Computed values

vdW-DF2 predicts that a neutral missing antimony atom (site 3 of 5) in rhombohedral In<sub>5</sub>Ga<sub>2</sub>As<sub>2</sub>Sb<sub>5</sub> (space group R3m, No. 160) (pure-element reservoirs, 42-atom supercell) (remark: doubtful: it includes the strain energy of another functional's geometry) has a ΔE<sub>f</sub> of 0.3 eV.
r2SCAN meta-GGA gives a neutral missing yttrium atom (6-fold site) in hexagonal Y<sub>4</sub>ZnN<sub>3</sub> (space group P6<sub>3</sub>/mmc, No. 194) (supercell size: 48 atoms) a density of electronic states g(E) within roughly 0.4 eV on either side of the Fermi level of 0.381 states/eV per atom.
r2SCAN meta-GGA gives Ca2Mg25Sc18Ru9 (space group Pm) (far pair) a closest separation of the Ca atom pair of 5.558 Å.
DFT (PBEsol) predicts that hexagonal ordered SrAuP<sub>0.5</sub>As<sub>0.5</sub> (space group P-6m2, No. 187) has a formation enthalpy of -0.9 eV/atom.
HSE06 hybrid DFT predicts that a substitutional sodium impurity at the tin site in LiNbO3-type zinc metastannate (space group R3c, No. 161) (dopant: Na, 25%) has a calculated maximum gap around the Fermi energy of 1.748 eV, a calculated HOMO-LUMO gap of 0.000 eV, a net μ<sub>spin</sub> per cell of 3 Bohr magnetons and a largest local magnetic moment (spin contribution) of 0.465 Bohr magnetons. In experiments on undoped ZnSnO3 (R3c), the band gap is 3.4 eV.
vdW-DF2 predicts that trigonal ordered Cd<sub>0.5</sub>Hg<sub>0.5</sub>Te (space group P3m1, No. 156) has a calculated HOMO-LUMO gap of 0.000 eV.
HISS+SOC gives hexagonal ordered GaTe<sub>0.5</sub>S<sub>0.5</sub> (space group P6<sub>3</sub>mc, No. 186) a calculated min. direct gap of 1.410 eV.
DFT (PBEsol) gives a substitutional erbium impurity at the vanadium site (12-fold site) in tetragonal V<sub>3</sub>B<sub>2</sub> (space group P4/mbm, No. 127) (1/18 substitution) a cell parameter a of 5.744 Å, a lattice parameter c of 3.004 Å, an avg. dopant–NN distance (12 neighbors) of 2.570 Å and a ΔV/V (per-atom volumes) of 3.077 %.
DFT (PBEsol) gives a substitutional tellurium impurity at the sulfur site (next to 3 Co and 1 S) in rhombohedral Co<sub>3</sub>CuS<sub>8</sub> (space group R-3, No. 148) (1/16 substitution) a substitution energy of 0.8 eV.
HSE06 hybrid DFT gives a neutral copper-on-phosphorus antisite in tetragonal AgCu<sub>5</sub>P (space group P4/mmm, No. 123) (supercell size: 28 atoms) a density of electronic states g(E) within roughly 0.4 eV on either side of the Fermi level of 0.236 states/eV per atom.
HSE06 hybrid DFT gives Pb substituting for Ga in In3GaNAs3 (space group P1) (1 in 4) a substitution energy of 1.5 eV.
HSE06 hybrid DFT gives orthorhombic ordered Hg<sub>0.5</sub>Zn<sub>0.5</sub>Te(100) (space group Pmn2<sub>1</sub>, No. 31) (thickness t = 4.4 Å) a surface energy of 0.1 J m-2.
DFT (PBEsol) predicts that orthorhombic TaNbNi(110) (space group Fmmm, No. 69) (thickness t = 6.3 Å) has a surface energy of 2.8 J m-2.
BEEF-vdW predicts that Pd substituting for Cu in Sr2CuO3 (space group Immm) (1 in 5) (remark: doubtful: it includes the strain energy of another functional's geometry) has a substitution energy of 0.1 eV.
r2SCAN+SOC predicts that tetragonal LaIr<sub>2</sub>Ga<sub>2</sub> (space group I4/mmm, No. 139) has a density of electronic states g(E) within roughly 0.4 eV on either side of the Fermi level of 0.442 states/eV per atom.
r2SCAN meta-GGA gives a substitutional selenium impurity at the arsenic site in chalcopyrite zinc tin arsenide (1/16 substitution) a cell parameter a of 5.892 Å, a lattice parameter c of 11.79 Å, an avg. dopant–NN distance (4 neighbors) of 2.645 Å and a ΔV/V (per-atom volumes) of 1.170 %.
DFT (PBEsol) predicts that tetragonal CaPdNiP<sub>2</sub> (space group I-4m2, No. 119) has a density of electronic states g(E) within roughly 0.2 eV on either side of the Fermi level of 0.416 states/eV per atom, an arithmetic mean of the Voigt and Reuss shear moduli of 60.65 GPa, an E<sub>VRH</sub> of 157.3 GPa, a single-crystal elastic constant C11 of 208.6 GPa, a single-crystal elastic constant C12 of 63.44 GPa and a single-crystal elastic constant C13 of 98.60 GPa.
r2SCAN meta-GGA predicts that a neutral Si vacancy (site 9 of 14) in SnGeSi14 (space group R3m) (48-atom cell, from the pure elements) (remark: doubtful) has a ΔE<sub>f</sub> of 3.8 eV.
MACE-MPA-0 (machine-learned potential) predicts that the (100) surface of Mg3WRh4 (space group I4/mmm) (6.5 Å film) has a surface energy of 1.6 J m-2.
SOGGA predicts that a neutral missing bismuth atom (site 3 of 4) in monoclinic CdGa<sub>4</sub>Bi<sub>4</sub>S (space group Cm, No. 8) (supercell size: 30 atoms) (remark: doubtful) has a net μ<sub>spin</sub> per cell of 0.230 Bohr magnetons and a largest local magnetic moment (spin contribution) of 0.021 Bohr magnetons.
DFT-LDA predicts that a neutral H interstitial in NbVCu2Ge4 (space group P4mm) (32-atom cell, from the pure elements) (remark: doubtful: it includes the strain energy of another functional's geometry) has a ΔE<sub>f</sub> of 0.4 eV.
vdW-DF-cx gives a substitutional bismuth impurity at the lead site in orthorhombic BaCaPb (space group Pnma, No. 62) (1/8 substitution) (remark: doubtful: it includes the strain energy of another functional's geometry) a substitution energy of -0.6 eV.
DFT (PBEsol) predicts that rhombohedral Ta<sub>2</sub>W<sub>5</sub> (space group R-3m, No. 166) has a formation enthalpy of -0.1 eV/atom.
DFT (PBEsol) predicts that orthorhombic NbMo<sub>2</sub>Pt(110) (space group Ama2, No. 40) (thickness t = 4.1 Å) (remark: doubtful) has a density of electronic states g(E) within roughly 0.2 eV on either side of the Fermi level of 1.112 states/eV per atom.
DFT (PBEsol) predicts that the (100) surface of Mg2Sn5 (space group P4/mbm) (10.4 Å film) (remark: doubtful) has a density of electronic states g(E) within roughly 0.2 eV on either side of the Fermi level of 0.467 states/eV per atom.
r2SCAN meta-GGA predicts that tetragonal SrPdAuSi<sub>2</sub>(100) (space group I-4m2, No. 119) (thickness t = 8.7 Å) has an avg. NN distance r<sub>NN</sub> of 2.600 Å, an extent of the slab's atomic coordinates along the surface normal of 6.758 Å and a minimum interatomic distance of 2.394 Å.
DFT (PBEsol) predicts that rhombohedral AuAg<sub>4</sub> (space group R-3m, No. 166) has a density of electronic states g(E) within roughly 0.2 eV on either side of the Fermi level of 0.261 states/eV per atom, an arithmetic mean of the Voigt and Reuss shear moduli of 35.90 GPa, an E<sub>VRH</sub> of 98.66 GPa, a single-crystal elastic constant C11 of 199.0 GPa, a single-crystal elastic constant C12 of 107.8 GPa and a single-crystal elastic constant C13 of 91.39 GPa.
PET-OMAD-S (machine-learned potential) predicts that a neutral boron interstitial in tetragonal Zr<sub>4</sub>Zn<sub>3</sub>Al (space group P4/mmm, No. 123) (pure-element reservoirs, 32-atom supercell) has a ΔE<sub>f</sub> of 0.3 eV.
PET-MAD-S 1.6 (machine-learned potential) gives orthorhombic ordered Mg<sub>0.5</sub>Hg<sub>0.5</sub>Te (space group Pmn2<sub>1</sub>, No. 31) a bulk modulus B<sub>0</sub> of 37 GPa.
HSE06 hybrid DFT gives orthorhombic Rb<sub>2</sub>PdF<sub>2</sub>Cl<sub>2</sub> (space group Cmmm, No. 65) a cell parameter a of 8.421 Å, a b-axis lattice constant of 10.70 Å and a lattice parameter c of 4.028 Å.
r2SCAN+D3(BJ) gives Cu2HfSe3 (space group P21/m) an average distance d<sub>avg</sub> from Hf to the 10 nearest atoms of 2.780 Å.
HSE06 hybrid DFT gives Cs substituting for Ba in BaSn2Ge2 (space group I4/mmm) (1 in 5) a density of electronic states g(E) within roughly 0.4 eV on either side of the Fermi level of 0.323 states/eV per atom.